Compound; Symmetry; System; Theory; Remark; Average inverse relaxation time for phonon-defect scattering at 0.5 THz (mass term only) [ns⁻¹]; Average inverse relaxation time for phonon-defect scattering at 1 THz (mass term only) [ns⁻¹]; Average inverse relaxation time for phonon-defect scattering at 1.5 THz (mass term only) [ns⁻¹]; Average inverse relaxation time for phonon-defect scattering at 2 THz (mass term only) [ns⁻¹]; Average inverse relaxation time for phonon-defect scattering at 3 THz (mass term only) [ns⁻¹]; Average inverse relaxation time for phonon-defect scattering at 4 THz (mass term only) [ns⁻¹]
ZnInGaO4; R3m; Co on Zn's site, ordered model, charge +1, 4 unpaired electrons, no free-carrier scattering, 1e20 defects/cm³; r2SCAN + T-matrix and Boltzmann transport; "this method missed its lab check on dopants that give free carriers; leaves out scattering by the defect's spin or reorientation; the change in the bonds probably reaches beyond the atoms calculated; the real, disordered material conducts heat much less well"; 5.2e-05; 0.00092; 0.0056; 0.022; 0.29; 1.2